First-principles data

PBEsol ΔSCF on r2SCAN+rVV10 geometries gives a surface Hf atom (bonded to 6 O and H, and to C of the adsorbate; 0.8 Å below the adsorbate-free surface's top heavy atom) beside intact adsorbed GaEt3 on clean (-111) face of HfO₂ in the monoclinic phase (surface concentration Γ = 0.76 nm⁻²) (remark: its lab check passed, but had no case like this; its calibration, in a metal, may not carry over; less sure for a transition metal in a compound) a Hf 4f7/2 BE (vs. E_vac of the adsorbate-free surface, one-point calibration to experiment) of 21.26 eV.
HSE06 ΔSCF on r2SCAN+rVV10 geometries gives a Hf atom (in C11H13Hf; bonded to 11 C, and to O of the surface) of reacted HfCp2Me2 (split into C11H13Hf (on O) and CH3 (on Si)) on dehydrated a-SiO₂ surface carrying free OH groups (1.4 per nm²) alongside strained, exposed Si atoms (surface concentration Γ = 0.69 nm⁻²) (remark: its lab check passed, but had no case like this; one small patch, and a learned potential made the glass; the surface is metastable, as it has a lower form; its calibration, in a metal, may not carry over; other products may be lower; less sure for a transition metal in a compound) a Hf 4f7/2 BE (vs. E_vac of the adsorbate-free surface, one-point calibration to experiment) of 21.24 eV.